Calculated properties

| crystal | system | theory | result |
|---|---|---|---|
| layered hexagonal (held flat) GaN with La on 16.7% of the cation sites | clamped to the wurtzite phase's (0001) plane at -1% biaxial strain, one quasi-random Ga40La8N48 cell | r2SCAN+rVV10 | effective CN of Ga 3.3; mean bond distance of Ga to its bonded neighbours 1.893 Å; effective CN of La 3.8; mean bond distance of La to its bonded neighbours 2.343 Å; effective CN of N 2.8; mean bond distance of N to its bonded neighbours 1.897 Å |
| sphalerite-structure GaN:Lu (41.7 at.% of cations) | cell and ions relaxed to zero stress, single Ga28Lu20N48 SQS cell | r2SCAN+rVV10 | effective CN of Ga 4.0; mean bond distance of Ga to its bonded neighbours 1.977 Å; effective CN of Lu 4.0; mean bond distance of Lu to its bonded neighbours 2.168 Å; effective CN of N 3.8; mean bond distance of N to its bonded neighbours 2.034 Å |